monoclinic Cs₂Zn₂AsP [C2/m, No. 12]; r2SCAN-L (remark: doubtful: it includes the strain energy of another functional's geometry); E_f -0.52 eV per atom
orthorhombic Cs₂AuCl [Cmcm, No. 63]; DFT-LDA; E_f -1.29 eV per atom
Co4Ni [Immm]; PET-OMat-S (machine-learned potential); E_f 0.01 eV per atom
monoclinic ordered PbGe₀.₂₅Sn₀.₇₅ [P2, No. 3]; PET-OMat-S (machine-learned potential); E_f 0.19 eV per atom
Ti3Ga [Pmmn]; r2SCAN+SOC; E_f -0.35 eV per atom
orthorhombic Zr₂ZnIn [Cmmm, No. 65]; DFT-LDA; E_f -0.33 eV per atom
orthorhombic LaInOSe₂ [Aem2, No. 39]; GGA-PBEsol; E_f -1.83 eV per atom
Zr2InC [R-3m]; r²SCAN; E_f -0.85 eV per atom
orthorhombic AgTlTe [Cmcm, No. 63]; r²SCAN; E_f -0.25 eV per atom; vs measured: AgTlTe (Pnma): formation enthalpy = -63.6 kJ/mol (298 K, EMF)
monoclinic Ba₄PI₂Br₃ [Cm, No. 8]; PET-OMat-S (machine-learned potential); E_f -1.92 eV per atom
orthorhombic SrPtNi [Imma, No. 74]; SevenNet-0 (machine-learned potential); E_f -0.41 eV per atom
tetragonal MgLaY [I4mm, No. 107]; HSE; E_f -0.08 eV per atom
triclinic zinc metasilicate [P1̄, No. 2]; HSE; E_f -2.24 eV per atom; vs measured: ZnSiO3 (phase not stated): formation enthalpy = -1260 kJ/mol (298 K)
monoclinic MgZn₃TeSe₃ [Pm, No. 6]; r²SCAN; E_f -0.90 eV per atom
cubic SrCaPtZn [F4̄3m, No. 216]; PET-MAD-S 1.6 (machine-learned potential); E_f -0.53 eV per atom
tetragonal ordered Mg₀.₅Cd₀.₅S [I4̄2d, No. 122]; MACE-MPA-0 (machine-learned potential); E_f -1.03 eV per atom
icosahedral boron arsenide (B₆As); PET-OMAD-S (machine-learned potential); E_f -0.16 eV per atom
cubic CuGaC₄N₄ [P4̄3m, No. 215]; HSE (remark: doubtful: it includes the strain energy of another functional's geometry); E_f 0.32 eV per atom
monoclinic BaCaNi [P2₁/m, No. 11]; GGA-PBEsol; E_f -0.05 eV per atom
rhombohedral Sc₂RuCo₃ [R3̄m, No. 166]; GGA-PBEsol; E_f -0.36 eV per atom
monoclinic Ba₃Sr₃S₂Se₄ [Cm, No. 8]; GGA-PBEsol; E_f -2.09 eV per atom
tetragonal HfZrMoNi [P4mm, No. 99]; HSE; E_f -0.20 eV per atom
trigonal dihafnium nitride [P3̄m1, No. 164]; vdW-DF-cx (remark: doubtful: it includes the strain energy of another functional's geometry); E_f -1.37 eV per atom
tetragonal NaCa₂AlS₄ [I4̄2m, No. 121]; r²SCAN; E_f -1.80 eV per atom